First-principles data

Ga$_{2}$TeSe$_{4}$ (C2/m) / r2SCAN+D3(BJ) (remark: doubtful: the cell and its end members may not have kept one structure) / mixing enthalpy with respect to C2/m Ga$_{2}$Se$_{5}$ and C2/m Ga$_{2}$Te$_{5}$: -70.07 meV atom⁻¹